- tetragonal sodium beryllium phosphide (NaBeP) [P4/nmm, #129], (1 0 0) facet, 5.6 Å thick: HSE E$_{vac}$ − E$_{CBM}$ 2.75 eV
- tetragonal La-Ag-Al compound LaAg$_2$Al$_2$ [I4/mmm, #139], In-for-Ag substitution (In$_\text{Ag}$), 10% In substitution: r²SCAN average DOS within approximately ±0.4 eV of the Fermi level 0.519 states/eV per atom
- triclinic ordered Hf$_{4.5}$Ti$_{0.5}$N$_2$ [P1, #1], distant pair: GGA-PBEsol average DOS within approximately ±0.4 eV of the Fermi level 0.595 states/eV per atom, defect–defect interaction energy (negative if attractive) 0.001 eV
- rhombohedral hafnium zirconium vanadium nitride (Hf$_2$Zr$_2$VN$_5$) [R$\bar{3}$m, #166]: r²SCAN (remark: not the ground state; doubtful) average DOS within approximately ±0.4 eV of the Fermi level 0.450 states/eV per atom
- (1 0 0)-oriented monoclinic Br$_2$Cl$_4$Cs$_2$Zr surface [C2/m, #12], 12.8 Å thick: r²SCAN surface energy 0.11 J m⁻²
- bismuth indium telluride (BiIn$_3$Te$_6$), neutral In vacancy defect (Vac$_\text{In}$) (5-fold site) in a sheet, supercell of 40 atoms: r²SCAN z$_{max}$ − z$_{min}$ of the atomic positions 11.28 angstrom, average outward breathing displacement of the defect's nearest neighbours 0.020 angstrom, maximum host-atom displacement 2.448 angstrom
- (1 0 0)-oriented orthorhombic Ca-Ag-Zn compound Ca$_3$Ag$_2$Zn surface [Cmmm, #65], 12.8 Å thick: rev-vdW-DF2 average DOS within approximately ±0.2 eV of the Fermi level 0.826 states/eV per atom
- monoclinic iridium bismuth oxide (IrBiO$_4$) [P2$_1$/c, #14]: r²SCAN smallest interatomic separation 1.925 angstrom
- In4Ga4Se7Te [P1]: rVV10 cell parameter a 4.025 angstrom, b 6.977 angstrom, c-axis lattice parameter 16.98 angstrom
- orthorhombic ordered In$_{0.5}$Al$_{0.5}$S [Ima2, #46], Sn-for-Al substitution (Sn$_\text{Al}$), substituted fraction x = 1/8: r²SCAN cell parameter a 6.922 angstrom, b 9.273 angstrom, c-axis lattice parameter 6.146 angstrom, average nearest-neighbor distance at the 4-coordinate dopant site 2.559 angstrom, per-atom volume change ΔV/V$_0$ 2.904 %
- Ir2PtNiAl4 [P4mm], (110) surface, 4.2 Å film: r²SCAN electron work function 5.00 eV
- (0 1 0)-oriented orthorhombic Pt-Au-Ag compound PtAu$_4$Ag surface [Cmc2$_1$, #36], 14.8 Å thick: EAM (force field) (remark: doubtful: the cells may differ in a second way, such as a distortion that only some of them made, so their differences needn't come from the stated change) surface energy 1.07 J m⁻²
- Sc4InAlN6 [P2/m], neutral Sc vacancy (site 1 of 2), 24-atom cell, from the pure elements: DFT-LDA (remark: doubtful: it includes the strain energy of another functional's geometry) ΔE$_f$ 9.38 eV
- hexagonal calcium copper arsenide (CaCuAs) [P$\bar{6}$m2, #187], (11$\bar{2}$0) facet, 4.1 Å thick: mBEEF VBM depth below vacuum 3.56 eV
- (10$\bar{1}$0)-oriented hexagonal Ca$_3$STe$_2$ surface [P6$_3$/mmc, #194], 3.7 Å thick: r²SCAN E$_{vac}$ − E$_{CBM}$ 2.77 eV
- (10$\bar{1}$0)-oriented hexagonal V-Au compound VAu$_3$ surface [P6$_3$/mmc, #194], 9.9 Å thick: GGA-PBEsol (remark: not the ground state) mean NN distance 2.781 angstrom, film thickness measured between the outermost atomic centers 8.050 angstrom, smallest interatomic separation 2.758 angstrom